First-principles data

| formula | space group | system | theory | calculated energy gap [eV] |
|---|---|---|---|---|
| Co1 Ir1 Pt1 Ti1 | F-43m, cubic | - | DFT (PBEsol) | 0.00 |
| Co2 Nb2 Ti1 W1 | I4mm, tetragonal | - | hybrid DFT (HSE06) | 0.00 |
| TaNb2Mo3 | I4/mmm | I4/mmm order with 56% unlike pairs | DFT (r2SCAN) | 0.00 |
| Mn6FeGaC2 | Fm-3m | - | hybrid DFT (HSE06) | 0.00 |
| Ga2Se2Te | I41md | +1% biaxial strain in the (100) plane | DD-PBE0 | 2.53 |
| La8P4Se2S | C2/m | -2.4% uniaxial strain along [010], other dimensions held | hybrid DFT (HSE06) | 0.00 |
| Sr1 Te5 Y4 | R-3m, rhombohedral | - | DFT (PBEsol) | 0.00 |
| Ge2 O6 Ti1 | P-31m, trigonal | in the ZrGe$_2$O$_6$ lattice | RS-DDH | 3.41 |
| Br4 H2 Lu1 Sc1 | P-6, hexagonal | - | HSE06+D3 | 3.99 |
| Cd3 Se2 Sn3 Te4 | Cm, monoclinic | - | DFT (LDA) | 0.00 |
| Ag1 Au4 Sn1 | F-43m, cubic | - | rMS-RPBEl | 0.00 |
| As1 S5 Sc3 Y3 | Cm, monoclinic | - | hybrid DFT (HSE06) | 0.00 |